tetragonal AgPt4Sr2Si3 [P-4m2]; r²SCAN; states at the Fermi level 0.47 per eV per atom
monoclinic SnCaS2 [P2_1/c]; r²SCAN; mean electron effective mass 0.26 m_e
C12H11BrO4S [P-1]; r²SCAN+rVV10; electrons per atom (filled shells, C 2p) 2.7; band centre from the valence band top (filled shells, C 2p) -5.25 eV; electrons per atom (filled shells, H 1s) 0.7; band centre from the valence band top (filled shells, H 1s) -5.72 eV; electrons per atom (filled shells, O 2p) 4.4; band centre from the valence band top (filled shells, O 2p) -4.23 eV
hexagonal PbI2 [P6_3mc]; r²SCAN+rVV10 shifted to the HSE06 gap; refractive index at 589 nm (across c) 2.68; refractive index at 589 nm (along c) 2.62; vs experimental value: PbI2 (P-3m1): refractive index 2.8 (at 589 nm, in the basal plane), refractive index 2.13 (at 589 nm, along c)
tetragonal TaHoBa2O6 [I4/m]; r²SCAN shifted to the HSE06 gap; refractive index at long wavelengths 2.01; electronic permittivity 4.05; refractive index at 589 nm 2.05; birefringence at long wavelengths 0.005; birefringence at 589 nm 0.006; Abbe number 37
tetragonal Sn2ZnLa [P4/nmm]; r²SCAN; nearest neighbours (Zn–Sn) 2.77 Å; nearest neighbours (Sn–Sn) 3.16 Å; nearest neighbours (La–Sn) 3.29 Å
monoclinic NbFeCa2O6 [P2_1/c]; r²SCAN+U; elastic constant (C46) 2.3 GPa
trigonal PdAs2O6 [P-31m]; GW (G₀W₀@r²SCAN); calculated least direct gap 3.18 eV; quasiparticle weight at valence top 0.72; quasiparticle weight at conduction bottom 0.70